DFT-HSE06 gives N substituting for S beside an empty S site in the other S sublayer of an unsupported 2H-MoS2 monolayer (remark: such sites, shapes and spins missed their lab check) a N_↑ − N_↓ (q = -1) of 2 μB, a shortest N–Mo interatomic distance at charge -1 of 1.93 Å and a Bader partial charge on the N atom, cell charge -1 of -1.32 e.